Calculated properties

crystal	space group	system	method	remark	result
N_O with added H near the a-SiO2/a-InGaZnO4 interface	-	6.3 Å into the a-InGaZnO4 from interface 2	HSE06	one site in one model; the glass itself may hold the carrier; the passivant doesn't stay bonded at the defect; includes a wider rearrangement of the stack; an unsure charge correction; this method missed its lab check	E(+6/+2) − E_V, with E_V of amorphous InGaZnO4 1.96 eV
gas-phase oxidative addition Mo(EtCp)2 + NH3 → MoH(EtCp)2(NH2)	-	-	transition-state theory with Eckart tunneling on ωB97M-V//ωB97X-D3(BJ)	this method missed its lab check on rates; needs a change of spin, so may be far slower; another path, which needs no crossing of spins, may set the rate; may be far slower at low pressure	singlet-channel log₁₀[k_∞(100 °C)/(cm³ molecule⁻¹ s⁻¹)] -25.6; singlet-channel log₁₀[k_∞(200 °C)/(cm³ molecule⁻¹ s⁻¹)] -23.4; singlet-channel log₁₀[k_∞(300 °C)/(cm³ molecule⁻¹ s⁻¹)] -21.9; singlet-channel log₁₀[k_∞(400 °C)/(cm³ molecule⁻¹ s⁻¹)] -20.7
gas-phase reaction AlMe2(SiCl3) → AlMe2 + SiCl3	-	-	a collision-limit estimate on r2SCAN-D4//PBE0-D3(BJ)	not checked against measurements	log10(k∞,max/s⁻¹) at 200 °C -12.7; log10(k∞,max/s⁻¹) at 300 °C -7.2; log10(k∞,max/s⁻¹) at 400 °C -3.4
MgZnO2 (Pmc2₁) containing 6.6×10²⁰ cm⁻³ Nb dopants on Zn sites (Nb occupancy of 3.12% of the Zn sites)	-	neutral dopants arranged periodically in an ordered alloy, fixed undoped r2SCAN cell, without spin-orbit interaction	LAK on r2SCAN geometries	the same calculation in HSE06 missed its lab check	calculated bandgap shift of the undoped host with the same number of added electrons and a uniform compensating background -0.004 eV; absorption-edge upshift ΔE (undoped host + jellium, same electron concentration n) 0.742 eV; electron optical mass in the jellium-doped pure host at equal carrier density 0.440 mₑ; unscreened ħω_p (undoped host, same electron count, jellium background) 1.44 eV
Cu(cyclo[CCHCHCHCH]) adsorbed on Cu(111)	-	-	RPBE//rev-vdW-DF2	the same calculation in rev-vdW-DF2 missed its lab check; an adsorbate's ring lies on the surface, and has nearly left its metal	formation energy, ΔE_form, using solid Cu, CH4 gas and H2 gas as references 8.41 eV
Zn substituted on the Al sublattice at the Al-terminated θ-CuAl2(001) ‖ TiN(001) coincidence interface	-	one solute per 0.72 nm² of interface, lattice-matched at 1:4 surface cells with a 0° twist, mismatch strain of 0.3% and 0.3% taken up by TiN	RPBE	the same calculation in r2SCAN missed its lab check; an idealized interface, with no sites tried inside the TiN	effect of solute on work of separation, per solute atom, Rice-Wang (positive = cohesion-enhancing, negative = embrittling), TiN-side fracture surface carrying the solute 1.08 eV
gaseous BMe2(NEtMe)	-	name: (ethylmethylamino)dimethylborane	binary-encounter-Bethe (BEB) theory on G0W0 levels//ωB97X-D3(BJ)	this method missed its lab check	maximum total electron-impact ionization cross section 19.8 Å²
H_i near the SiO2/Si0.75Ge0.25(110) interface, Si0.75Ge0.25 strained to Si	-	0.3 Å into the Si0.75Ge0.25 from interface 1, 2 Si neighbours at charge +1, 1 Si at charge -1	HISS	one site in one model; shallow levels aren't counted	stable charge state q at E_F = E_V (Si0.75Ge0.25) 1 e; stable charge state at the CBM of Si0.75Ge0.25 -1 e
perovskite SrZrO3 supercell of 8 formula units with 2 Sr replaced by Gd and another 1 Sr removed	-	most favorable arrangement found, cell and ions relaxed, space group Pm, pseudo-cubic axes with a ≤ b ≤ c, monodomain fixed-strain response at 0 K	LDA	not checked against measurements	dielectric constant along a between fields of ±1 MV/cm 29.1; dielectric polarisation induced along a by a 1 MV cm⁻¹ field in the lower-permittivity sense 2.47 μC/cm²; capacitive energy density at an a-axis electric field of 1 MV/cm with the stiffer polarity 1.23 J/cm³; change in a-axis polarization from 0 to 1 MV/cm for the field polarity with the larger response 2.51 μC/cm²; energy-storage density W at E = 1 MV/cm (E ∥ a, softer sense) 1.25 J/cm³
cubic AlAs	F-43m, No. 216	As PKA, primary knock-on atom with 4 bonds to Al, initial kinetic energy 46.9 eV, directed along [-0.08 -1 -0.75], 33° from head-on with a bonded neighbor, aimed 0.6 Å wide of the As atom 4.0 Å ahead, one 144-atom simulation at 0 K	r²SCAN	not checked against measurements	stored defect energy after relaxation 12.76 eV
amorphous In-Ga oxide (In:Ga = 1:1)	-	O atom (bonded to 1 In and 2 Ga; to 2 In and 1 Ga without the defect; 3.58 Å from the defect) at an O vacancy with one H 3.3 Å away (charge -1; as H on metal; the missing O was bonded to 1 In and 2 Ga; the metals nearest to the vacant site are In at 1.5 Å, Ga at 1.7 Å, Ga at 2.7 Å, Ga at 3.5 Å and In at 3.7 Å)	HSE06 on r2SCAN geometries	such values missed their lab check; a learned potential made the glass; metals trap two of the electrons, and in HSE06 such forms are almost never as stable as charge +1	nuclear quadrupole coupling constant C_Q of ¹⁷O 4.18 MHz
Q³ α-cristobalite SiO2(101) surface (4.9 SiOH nm⁻²)	-	band of the Si-O stretch of OH bonded to Hf and Si (one mode per cell) at the reacting site after the step O-H* + HfCp(NMe2)3 → O-Hf(NMe2)3* + CpH, cell covering 1.6 square nanometres	rev-vdW-DF2	such values missed their lab check in r2SCAN+rVV10; the product may have lower forms	harmonic normal-mode frequency 839 1/cm
amorphous oxide of In and Ga in the atomic ratio 1:5	-	In atom (with a share of the trapped electrons; neighbours O at 2.10, 2.12, 2.15 and 2.24 Å; nearest metal Ga at 2.62 Å; 5.06 Å from the defect) at interstitial H (charge -1; as a hydroxyl; nearest metals In at 2.5 Å, Ga at 2.6 Å, Ga at 2.6 Å, In at 3.0 Å and Ga at 3.2 Å)	LAK on r2SCAN geometries	such values missed their lab check, which had only other elements; a learned potential made the glass; metals trap two of the electrons, and in HSE06 such forms are almost never as stable as charge +1	nuclear quadrupole interaction constant C_Q(¹¹⁵In) -290 MHz; asymmetry parameter η of the electric field gradient tensor 0.81
β-Si3N4(0001) with 6.0 OH and 6.0 NH per nm²	-	ordered monolayer of the aminosilane C15H35NOSi (O-H* + R-SiMe2(NMe2) → O-SiMe2R* + HNMe2, R = 11-hydroxyundecyl), 2 molecules per nm², 1 per cell	rev-vdW-DF2	this kind of calculation missed its lab check; such tilts were far too large	chain tilt with respect to the substrate normal 67 deg
antipolar o-Hf0.5Zr0.5O2 (010) film (Pbca, freestanding, 6 cation layers thick)	-	hkl for a 10.0 × 5.2 × 5.1 Å cell, Hf/Zr planes alternating, 2 × (O → NH) per face per 51 Å²	r2SCAN+rVV10	not checked against measurements; sensitive to the arrangement of H	mean bond distance from N to its 4 nearest-neighbor cations at the surface where the vacuum level is lower 2.18 Å; Bader charge averaged over N sites bound to 4 cations on the face of lower vacuum level -1.72 e; mean bond distance of NH2 bridging 2 cations on the side with the lower vacuum level 2.26 Å; average Bader charge of NH2 bonded to 2 cations on the surface with the lower vacuum level -0.61 e; mean bond distance from O to its 2 nearest-neighbor cations at the surface where the vacuum level is lower 1.98 Å; Bader charge averaged over O sites bound to 2 cations on the face of lower vacuum level -1.24 e
one chlorine atom introduced into the amorphous Ti42C17N41 structure	-	one supercell, at the highest saddle point of the lowest-barrier percolating path, neighbors C 1.89, Ti 2.39, Ti 2.48, Ti 2.63, Ti 2.98, Ti 3.04 Å, no zero-point energy	r²SCAN	not checked against measurements; the glass itself settled at a saddle, which makes this unsure; for H in metallic glasses such barriers are mostly above the measured ones; a learned potential made the glass	permeation activation energy (per atom, referenced to gas-phase Cl2) 3.25 eV; diffusion energy barrier 4.91 eV
oxygen vacancy (V_O) in amorphous indium gallium zinc oxide with In:Ga:Zn = 4:2:3	-	mean over 5 sites with 2 In + 1 Ga + 1 Zn around the O site, Fermi level at the conduction band minimum, against ½O2	HSE06	a learned potential made the glass; not checked against measurements	E_f (q = +2) 2.65 eV
adsorbed CH3NH2 on Al/Ru-terminated RuAl(110)	-	-	rev-vdW-DF2	this method missed its lab check on binding energies	adsorption free energy in the harmonic approximation at 200 °C and 10 Pa 0.02 eV; adsorption free energy in the harmonic approximation at 300 °C and 10 Pa 0.26 eV; adsorption free energy in the harmonic approximation at 400 °C and 10 Pa 0.50 eV
reaction Ru(C6H6)(chd)(g) + 3/2 HCHO(g) → Ru(s) + C6H6(g) + 3 C2H2(g) + 3/2 CO(g) + 5/2 H2(g)	-	chd: 1,3-cyclohexadiene	optB88-vdW//rev-vdW-DF2	this method missed its lab check, putting depositions too far uphill	electronic energy change of the reaction, ΔE 6.39 eV; free energy change of the reaction at 200 °C, 1 bar of each gas 1.69 eV; free energy change of the reaction at 300 °C, 1 bar of each gas 0.87 eV; free energy change of the reaction at 400 °C, 1 bar of each gas 0.04 eV
hexagonal La2O3	-	Al-on-La substitution paired with a vacant O site (Al_La–Va_O), charge +1, spin 1/2, on the O site with 6 La at a mean 2.73 Å, about Cs symmetry, nucleus: Al with 4 O at 1.80 to 1.81 Å, part of the defect, 6.01 Å from the atom with the most spin	PBEsol on HSE06 geometries	-	quadrupole coupling constant C_Q(²⁷Al) 7.94 MHz; Voronoi spin population of the atom 0.008 electrons
tetragonal Al3Ti	I4/mmm, No. 139	vacancy-mediated Rh diffusion, initial Rh substitution on the Al sublattice with an Al vacancy, most stable pair places Rh on a Ti site, chemical-potential bounds set by the pure elements or zero vacancy formation energy, no other compounds considered	RPBE on r2SCAN geometries	the same calculation in r2SCAN missed its lab check; diffusion in real samples may be far faster	diffusion activation energy at the equilibrium vacancy concentration under Ti-rich conditions 2.61 eV; diffusion activation energy at the equilibrium vacancy concentration under Al-rich conditions 3.13 eV
amorphous oxide of In and Zn in the atomic ratio 2:1	-	In atom (bonded to 6 O; 3.34 Å from the defect) at interstitial H (charge -1; as H on metal; nearest metals In at 1.7 Å, Zn at 1.8 Å, In at 2.1 Å, In at 3.3 Å and In at 3.4 Å)	HSE06 on r2SCAN geometries	such values missed their lab check, which had only other elements; a learned potential made the glass; usually not the lowest form at this charge	nuclear quadrupole interaction constant C_Q(¹¹⁵In) 169 MHz
iodine transfer from adsorbed SiI3OCH3 to the Si-terminated HfSi(210) surface (b < c < a setting) to form adsorbed SiI2OCH3	-	-	harmonic transition-state theory on r2SCAN+rVV10//rev-vdW-DF2	the same calculation in rev-vdW-DF2 missed its lab check on barriers; it probably has a faster way to split	base-10 logarithm of the per-site reverse rate constant in s⁻¹ at 300 °C and unit coverages 3.9; common logarithm of the reaction probability per molecule striking the surface from the gas at 300 °C 0.0
ZrO2:Si,Sn (3.12 and 3.12 cat%, respectively) in the monoclinic P21/c phase	-	fully relaxed Zr30SiSnO64 supercell, one special quasi-random structure	PBEsol	-	orientationally averaged static dielectric constant, clamped cell 20.0; ε_min^S (static, smallest principal value) 16.7; ε_2^S (static, ε_1^S ≤ ε_2^S ≤ ε_3^S, principal values) 20.5; largest principal static relative permittivity ε^S 22.7